Computed values

## Sr₄CoSbO₈ in Cmmm, #65
r2SCAN+rVV10, calibrated results
isomer shift of ¹²¹Sb: 8.21 mm/s

## Li₃HoSb₂ in P3̄m1, #164
r2SCAN, calibrated results
isomer shift of ¹²¹Sb: 1.78 mm/s

## CoSb(PO₄)₂ in P1̄, #2
r2SCAN+rVV10, calibrated results
isomer shift of ¹²¹Sb: -0.27 mm/s